{"formula": "Ag9In2Bi", "sg": "P4/mmm", "case": "neutral vacant silver site (Va(Ag)) (site 2 of 4), 24-atom simulation cell", "xc": "HSE12s", "DOS near E_F (about ±0.4 eV) [states/eV per atom]": 0.268}
{"formula": "Zr2V3Al", "sg": "R-3m", "case": "neutral V-on-Al antisite, 24-atom cell", "xc": "mBEEF", "DOS near E_F (about ±0.4 eV) [states/eV per atom]": 1.404}
{"formula": "CoPtNiSi3", "sg": "R3m", "xc": "DFT-LDA", "DOS near E_F (about ±0.4 eV) [states/eV per atom]": 0.483}
{"formula": "Sc4AsTe3", "sg": "Cmmm", "case": "phosphorus incorporated on the arsenic sublattice (P(As)), 1 in every 4 substituted", "xc": "DFT-LDA", "DOS near E_F (about ±0.4 eV) [states/eV per atom]": 0.597}
{"formula": "ordered VW0.5Mo0.5Si4", "sg": "P2/m", "case": "gallium incorporated on the silicon sublattice (Ga(Si)) (next to 1 Mo, 5 Si, 2 V and 2 W), 1 in every 16 substituted", "xc": "r2SCAN meta-GGA", "DOS near E_F (about ±0.4 eV) [states/eV per atom]": 0.342}
{"formula": "Ca3Pd2", "sg": "R-3", "xc": "rev-vdW-DF2", "DOS near E_F (about ±0.4 eV) [states/eV per atom]": 0.437}
{"formula": "Nb2Co3Cu", "sg": "R-3m", "case": "neutral Co-on-Nb antisite, 24-atom cell", "xc": "HSE06 hybrid DFT", "remark": "doubtful: the cells may be in different spin or electronic states, so their differences needn't come from the stated change", "DOS near E_F (about ±0.4 eV) [states/eV per atom]": 0.451, "total spin moment per cell [Bohr magnetons]": 27.86}
{"formula": "ordered Ni3In0.5Al0.25Ga0.25", "sg": "I4/mmm", "xc": "BEEF-vdW", "DOS near E_F (about ±0.4 eV) [states/eV per atom]": 0.970, "spin polarization near the Fermi level [%]": -29.04, "maximum site-projected spin moment [Bohr magnetons]": 0.340}
{"formula": "CrMn2Pt", "sg": "P4/mmm", "xc": "DFT (PBEsol)", "remark": "doubtful", "DOS near E_F (about ±0.4 eV) [states/eV per atom]": 0.935, "spin polarization near the Fermi level [%]": -28.90, "maximum site-projected spin moment [Bohr magnetons]": 2.078}
{"formula": "PdBiSe", "sg": "P213", "xc": "HSE03", "DOS near E_F (about ±0.4 eV) [states/eV per atom]": 0.355}
{"formula": "CuCo2Te4", "sg": "I41/amd", "case": "Br substituting for Te, 1 in 16", "xc": "OFR2", "DOS near E_F (about ±0.4 eV) [states/eV per atom]": 0.410}
{"formula": "SnSb3", "sg": "Pmm2", "case": "silicon incorporated on the antimony sublattice (Si(Sb)) (next to 2 Sb and 4 Sn), 1 in every 24 substituted", "xc": "DFT (PBEsol)", "remark": "doubtful: it relaxed to a cell whose proportions differ from the given one's by over 8%", "DOS near E_F (about ±0.4 eV) [states/eV per atom]": 0.479}
{"formula": "Sr2Pt3Al4Ge", "sg": "P-4m2", "case": "Pb substituting for Ge, 1 in 4", "xc": "HSE06 hybrid DFT", "DOS near E_F (about ±0.4 eV) [states/eV per atom]": 0.405}
{"formula": "La2Ag3Cu2", "sg": "C2/m", "case": "lead incorporated on the silver sublattice (Pb(Ag)) (11-fold site), 1 in every 12 substituted", "xc": "r2SCAN meta-GGA", "DOS near E_F (about ±0.4 eV) [states/eV per atom]": 0.573}
{"formula": "AuCuIn2Sn4", "sg": "P3m1", "case": "neutral indium on the tin site (In(Sn)) (next to 3 Cu), 32-atom simulation cell", "xc": "SG4", "DOS near E_F (about ±0.4 eV) [states/eV per atom]": 0.454}
{"formula": "Sc4InBiO", "sg": "P21/m", "xc": "DFT (PBEsol)", "DOS near E_F (about ±0.4 eV) [states/eV per atom]": 0.787}
{"formula": "TaMoS2Te2", "sg": "Pm", "case": "neutral hydrogen interstitial (H(i)), 24-atom simulation cell", "xc": "rVV10", "remark": "doubtful: the average over energy may be far from the value at the Fermi level itself, and can even change the other way", "DOS near E_F (about ±0.4 eV) [states/eV per atom]": 0.520}
{"formula": "WSiC2", "sg": "R3m", "xc": "SCAN", "DOS near E_F (about ±0.4 eV) [states/eV per atom]": 0.344}
{"formula": "Zr3RuFe2", "sg": "P4/mmm", "case": "neutral vacant zirconium site (Va(Zr)) (14-fold site), 24-atom simulation cell", "xc": "r2SCAN meta-GGA", "DOS near E_F (about ±0.4 eV) [states/eV per atom]": 0.760, "spin polarization near the Fermi level [%]": -30.79, "total spin moment per cell [Bohr magnetons]": 9.369, "maximum site-projected spin moment [Bohr magnetons]": 2.422}
{"formula": "Co8N", "sg": "Fm-3m", "xc": "DFT (PBEsol)", "DOS near E_F (about ±0.4 eV) [states/eV per atom]": 1.084, "spin polarization near the Fermi level [%]": -50.21, "maximum site-projected spin moment [Bohr magnetons]": 1.910}
{"formula": "FeCo3Pt4", "sg": "I4/mmm", "xc": "r2SCAN meta-GGA", "DOS near E_F (about ±0.4 eV) [states/eV per atom]": 0.608, "spin polarization near the Fermi level [%]": -54.52, "maximum site-projected spin moment [Bohr magnetons]": 3.409}
{"formula": "InB5P3As3", "sg": "Cm", "xc": "DFT (PBEsol)", "DOS near E_F (about ±0.4 eV) [states/eV per atom]": 0.116}
{"formula": "TiCu2", "sg": "Cmcm", "xc": "r2SCAN meta-GGA", "DOS near E_F (about ±0.4 eV) [states/eV per atom]": 0.544}
{"formula": "W2TiMoTe8", "sg": "Pmm2", "case": "neutral vacant tellurium site (Va(Te)) (next to 2 Mo and 1 W), 24-atom simulation cell", "xc": "HSE06 hybrid DFT", "DOS near E_F (about ±0.4 eV) [states/eV per atom]": 0.295}